First-principles data

hybrid DFT (HSE06) run on monoclinic hafnium oxide, F atom occupying an O lattice site paired with a Sc atom occupying a Hf lattice site, charge +1, spin 1/2, on the O site with 3 Hf at a mean 2.08 Å, about C1 symmetry, nucleus: Hf with 7 O at 2.04 to 2.23 Å, 2.17 Å from the atom with the most spin (remark: the isotropic part lacks core polarization) finished: isotropic hyperfine coupling constant of ¹⁷⁷Hf = -17.5 MHz, ¹⁷⁷Hf dipolar HFC A_dip (A∥ = A_iso + 2A_dip) = -0.81 MHz